Nb3Si2Sn2Ti [P-6m2, #187]; MACE-MPA-0 (machine-learned potential); B_0 126 GPa